Co2 Zn20 Zr1 [Fd-3m] | DFT-r2SCAN | nearest neighbours (Co–Zn) 2.43 Å | nearest neighbours (Zn–Zn) 2.54 Å | nearest neighbours (Zr–Zn) 2.97 Å